Calculated properties

initially bare β-Si3N4(10-10), after adsorbing 3.0 HBr per nm², 1.32 nm² cell
functional: r²SCAN+rVV10
remark: a rebuilt layer, which a real surface needn't reach
Q_Bader (mean, before modification) of surface N that ends up bonded to 1 added H: -2.28 e
⟨q_Bader⟩ after modification, surface N coordinated by 1 added H: -2.03 e
mean interatomic distance, prior to modification, along the N–Si back bonds that stay intact, for surface N binding 1 added H: 1.614 Å
mean interatomic distance along intact N–Si back bonds in the modified surface, for surface N binding 1 added H: 1.699 Å

a shorted capacitor of wurtzite Al0.67Sc0.33N (0001) between Ru(0001) electrodes, 8 cation planes thick, ordered alloy with zigzag chains of the rarer cation, hcp Ru strained to fit the film, abrupt single-domain model, with 1/3 N removed for each outermost cation at its top interface, polarized toward the top interface
functional: LDA on r²SCAN+rVV10 geometries
remark: not checked against measurements
n-type Schottky barrier shift at the top interface with respect to the stoichiometric case: -0.85 eV

diamond (carbon), Be_{C}–O_{C} complex, net spin 1 μB at charge +1 and 0 μB at charge 0
functional: DFT-HSE06
remark: such values missed their lab check
lattice relaxation energy in charge state +1, starting from the relaxed structure of charge state 0: 0.28 eV
SHR in charge state +1, from the geometry of charge state 0: 2.7
effective mode energy in charge state +1, one-dimensional +1/0 configuration coordinate: 104 meV
lattice relaxation energy in charge state 0, starting from the relaxed structure of charge state +1: 0.34 eV
SHR in charge state 0, from the geometry of charge state +1: 2.8
effective mode energy in charge state 0, one-dimensional +1/0 configuration coordinate: 121 meV

nickel disilicide (NiSi2) (space group Fm-3m), random distribution of W on the Ni sublattice, 2.9 per 100 lattice sites, or 9% of the Ni sites, atoms at rest, averaged over directions
functional: PBEsol + Kubo-Greenwood
ρ_res: 64.3 uOhm cm
concentration-normalised residual resistivity of the defects: 22 μΩ cm per % of sites

rutile tin dioxide (space group P42/mnm), In_{Sn}–Nb_{Sn} complex, charge +1, spin 1/2, about Cs symmetry, nucleus: O with 2 Sn at 2.16 to 2.18 Å and 1 In at 2.28 Å, with the most spin
functional: r²SCAN on HSE06 geometries
remark: in a test radical the isotropic part was over 25% off the all-electron value
isotropic ¹⁷O hyperfine constant A_iso: -73.6 MHz
¹⁷O anisotropic hfi parameter (A∥ − a)/2: -95.9 MHz

amorphous In-Ga-Zn oxide (In:Ga:Zn = 1:1:2), Ga atom (bonded to 4 O; 3.16 Å from the defect) at an O vacancy holding one H (charge +1; as H on metal; the missing O was bonded to 1 In and 2 Zn; nearest metals Zn at 1.9 Å, Zn at 1.9 Å, In at 2.8 Å, Ga at 3.2 Å and Ga at 3.4 Å)
functional: DFT-r2SCAN
remark: not checked against measurements; a learned potential made the glass; without the cell's charged background, about 0.2 eV higher per unit of positive charge; with the core hole its sign may differ
initial-state ΔBE(Ga 1s) vs. the Ga mean in the defect-free film: 0.30 eV
defect-induced initial-state shift in the Ga 1s binding energy of the same atom: 0.30 eV

α-quartz silica (space group P3221), Ga_{Si}–Sn_{Si} complex, charge 0, spin 1/2, about C1 symmetry, nucleus: Si with 4 O at 1.59 to 1.62 Å, 3.34 Å from the atom with the most spin
functional: PBEsol on HSE06 geometries
remark: the isotropic part lacks core polarization
²⁹Si isotropic hyperfine coupling constant: 3.04 MHz
²⁹Si anisotropic hyperfine parameter b (with A∥ = a + 2b): -0.31 MHz

In at the coincidence-site interface formed by Cu(111) and wurtzite-type AlN(000-1) with N termination, one solute atom per 0.72 nm², matched at 13:9 surface cells, rotated by 13.9°, AlN strained by -2.2% and -2.2%
functional: RPBE
remark: the same calculation in r2SCAN missed its lab check; an idealized interface, with no sites tried inside the AlN; the cell's two interfaces act on each other across the thin layer; the fracture surfaces are metastable; the conductor would break within itself first; includes a transfer of charge that parted faces wouldn't have
Rice-Wang change in cleavage work per impurity atom (negative when embrittling), impurity left on the AlN side of the cleaved interface: -1.58 eV

ordered Hf0.5Zr0.5O2 (space group Pc), N_{i}, net spin 1 μB at charge 0 and 0 μB at charge -1
functional: DD-r²SCAN
remark: one vibration describes it poorly; the host also self-traps holes; such barriers missed their lab check, and real ones can be far lower
classical hole trapping barrier from configuration-coordinate potential energy curves, defect charge -1 before capture: 0.49 eV
Marcus barrier for hole capture in charge state -1: 0.24 eV

magnesium aluminate spinel (space group Fd-3m), Sr_{Al}
functional: DFT-HSE06
remark: a lower state may be missing; not checked against measurements
full width at half maximum of the emission band at 300 K for electron capture at charge 0: 0.70 eV

SiH2Cl2* → SiHCl2* + H* step on Ni-terminated δ-Ni2Si(100), indexed with b < a < c, at an Si precoverage of 13.4 nm⁻², 1.05 nm² cell
functional: RPBE//rev-vdW-DF2
remark: the surface itself rearranges
reverse activation barrier from the separately adsorbed products: 2.03 eV
TS energy vs. gas-phase reactant: 0.92 eV

amorphous In-Ga oxide (In:Ga = 1:5), Ga atom (bonded to 4 O; 2.62 Å from the defect) at interstitial H (charge +1; as a hydroxyl; nearest metals Ga at 2.5 Å, Ga at 2.6 Å, In at 2.7 Å, Ga at 3.2 Å and Ga at 3.4 Å)
functional: DFT-r2SCAN
remark: such values missed their lab check; a learned potential made the glass; includes a lasting rearrangement of the glass
quadrupole interaction constant C_Q of the ⁷¹Ga nucleus: 17.3 MHz
asymmetry parameter η of the electric field gradient tensor: 0.34

4H-silicon carbide, Be_{Si}–P_{C} complex, 4H polytype, charge 0, spin 1/2, on the hexagonal site of Si and the quasi-cubic site of C, about C1 symmetry, nucleus: C with 1 Be at 1.85 Å and 3 Si at 1.86 to 1.88 Å, 2.91 Å from the atom with the most spin
functional: DFT-HSE06
principal ¹³C hyperfine coupling constant of smallest magnitude: 18.0 MHz
¹³C hyperfine tensor eigenvalue with the second-largest absolute value: 18.2 MHz
largest-magnitude principal value of the ¹³C hyperfine tensor: 73.6 MHz
core polarisation term of the ¹³C isotropic HFCC: -20.9 MHz

rhombohedral lanthanum aluminate, Pt_{La}
functional: G0W0@r²SCAN + r²SCAN relaxation energies
remark: spin-orbit coupling matters here, and is left out; less sure for a partly filled d or f shell; r2SCAN misplaces the host's 4f levels; the host's gap may be too narrow; not converged with the cell's size; not checked against measurements
(+/0) CTL above the VBM: 1.39 eV
(0/-) CTL above the VBM: 2.70 eV
(-/2-) CTL above the VBM: 3.38 eV
(2-/3-) CTL above the VBM: 4.71 eV

bilayer of GaSe-type GaInTe2 (Te-Ga-In-Te from the bottom) with its upper layer shifted 1/6 of the cell's long diagonal from AbbA AbbA stacking, sites lettered from the bottom, anions in capitals, AbbA BccB is at 1/3
functional: r²SCAN+rVV10
remark: not checked against measurements
E − E(AbbA BccB): 58.77 meV per unit cell
interlayer distance between facing atomic planes: 3.930 Å
potential step (top vacuum minus bottom vacuum): -223.4 mV

titanium disilicide (TiSi2) (space group Cmcm), vacancy-mediated Au diffusion, on Si's site, paired with a vacancy of Si, axes a < c < b
functional: optB86b-vdW on r²SCAN geometries
remark: not checked against measurements
Eb(solute–vacancy), with Eb > 0 for attraction: -0.16 eV